Computed values

La2In (010) (Pnma, No. 62), 11.1 Å film by PBEsol -> surface energy 0.84 J/m2
NbMo4 (I4/m), (100) surface, 3.5 Å film by HSE06 (remark: doubtful: it includes the strain energy of another functional's geometry) -> surface energy 3.15 J/m2
Ti2Bi (100) (I4/mmm, No. 139), 6.1 Å film by r²SCAN+SOC -> surface energy 1.36 J/m2
Co2Cu5 (100) (Immm, No. 71), 4.9 Å film by PET-OMat-S (machine-learned potential) -> surface energy 1.84 J/m2
AgCuAl2Se4 (100) (I-42m, No. 121), 14.0 Å film by LDA (remark: doubtful: it includes the strain energy of another functional's geometry) -> surface energy 1.08 J/m2
ZnSiO3 (Pnc2), (010) surface, 10.8 Å film by PBEsol -> surface energy 0.99 J/m2
TiWP2 (10-10) (P-3m1, No. 164), 11.0 Å film by TM (remark: doubtful: it includes the strain energy of another functional's geometry) -> surface energy 1.97 J/m2
Cr2GaN (11-20) (R3m, No. 160), 4.2 Å film by r2SCAN (remark: doubtful: it includes the strain energy of another functional's geometry) -> surface energy 1.65 J/m2
MnFeAs (F-43m), (110) surface, 7.7 Å film by PET-OMat-S (machine-learned potential) -> surface energy 1.50 J/m2
L12 ZrAl3 (Pm-3m), (111) surface, 4.7 Å film by PBEsol -> surface energy 1.51 J/m2
PuSb2 (plutonium diantimonide) (Cmce, No. 64), (110) surface, 8.6 Å film by optPBE-vdW (remark: doubtful: it includes the strain energy of another functional's geometry) -> surface energy 0.62 J/m2
Ca2Ag (I4/mcm), (101) surface, 12.2 Å film by HSE06 (remark: doubtful: it includes the strain energy of another functional's geometry) -> surface energy 0.55 J/m2